DFT results

With HSE, we obtain for Be on Si's site in α-quartz SiO2 (space group P3221) (in its lowest form at each charge) (remark: not checked against measurements) a transition level above valence band (-1/-2) of 3.48 eV, a pressure coefficient of the transition level's height above the valence band (-1/-2) of -44 meV/GPa and a pressure coefficient of the transition level's depth below the conduction band (-1/-2) of 149 meV/GPa.
With DD-PBE0, we obtain for one N atom replacing one O atom in a-InGaZnO4 cooled at a rate of 270 K ps⁻¹ (nearest neighbors of the original O atom: Ga (1.84 Å), Zn (2.05 Å), In (2.14 Å), Zn (2.18 Å), EF = EC, vs. ½N2 and ½O2) (remark: a learned potential made the glass; not checked against measurements, and a related check on crystals missed; one site in one model) a formation energy (charge +1) of 6.76 eV and a formation energy (charge -1) of 3.40 eV.
Calculations on a polar o-phase (Pca21) HfO2 (011) film with 8 layers of metal ions and vacuum on both sides (c-axis polarization, NH-for-O substitution on both sides of the slab (1 per side, cell area 37 Å²)) with HSE06 on r2SCAN+rVV10 geometries (remark: not checked against measurements; it may have no barrier to the lower form; sensitive to the arrangement of H; only metastable; the k-mesh can miss a band edge) yield an electron affinity (from the bulk band edge, polarization's positive face) of 0.01 eV and an electron affinity (from the bulk band edge, polarization's negative face) of 1.38 eV.
Calculations on the aqueous equilibrium CH4O3S ⇌ CH3O3S⁻ + H⁺ (ligand, in any protonation state: methanesulfonate) with PBE0-D3(BJ)/SMD//B3LYP-D4 with no outer waters and a literature proton hydration energy (remark: the same calculation in ωB97M-V/SMD missed its lab check; the method's mean absolute error on like measurements is 3.8 log units) yield a pKa at 25 °C of -3.8.
Calculations on the band of the rock of CH3 bonded to O (mixed with the up-and-down vibration of H bonded to three Ru; 2 modes per cell) at the reacting site before the step OMe* + H* → MeOH (earlier: MeOH dissociates at a bond to H) on clean (0001) surface of ruthenium (lateral cell size 1.0 nm²) with GGA-PBEsol (remark: such values missed their lab check in r2SCAN+rVV10) yield a harmonic wavenumber (intensity-weighted mean) of 1107 cm-1.
Calculations on a C atom (in C13H17HfO; bonded to 3 H and C; 6.1 Å above the adsorbate-free surface's top heavy atom) of the adsorbed product of the step Si-H* + Hf(MeCp)2Me(OMe) → Si-Hf(MeCp)2(OMe)* + CH4 on H-covered Si(100)-p(2×1) with all dimers doubly occupied (one H per dimer Si) (coverage = 0.85/nm2) with PBEsol ΔSCF on r2SCAN+rVV10 geometries (remark: its lab check passed, but had no case like this; the product may have lower forms) yield a core-level C 1s binding energy (from the vacuum level of the adsorbate-free surface, calibrated to one measured line) of 290.64 eV.
With harmonic transition-state theory on optB88-vdW//rev-vdW-DF2, we obtain for the surface step SiCl2OC(CH3)(CHC(CH3)(O))* → acac* + SiCl2* on the Ni/Si-terminated NiSi(111) surface (acac: acetylacetonate) (remark: the same calculation in rev-vdW-DF2 missed its lab check on barriers; the surface itself rearranges) a log10 of the forward rate constant in s⁻¹ (200 °C) of 3.0, a log10 of the forward rate constant in s⁻¹ (300 °C) of 5.0 and a log10 of the forward rate constant in s⁻¹ (400 °C) of 6.4.
Calculations on a Ge substitutional on Si in sinoite (disilicon dinitride oxide) (μi = μi(pure element) for every species) with r2SCAN with HSE06 band edges (remark: not checked against measurements) yield a formation energy with Fermi level in mid gap of 3.04 eV and a most stable charge with Fermi level in mid gap of 0.00 e.
Calculations on the reaction MoCl4* → MoCl3* + Cl* on Mo(111) with optB88-vdW//rev-vdW-DF2 (remark: the same calculation in rev-vdW-DF2 missed its lab check; it probably has a faster way to split; the saddle is mainly another motion than the bond's breaking; further bonds break past the saddle) yield an activation barrier from the adsorbed reactant of 0.10 eV and an energy of the transition state relative to the gas-phase reactant of -5.56 eV.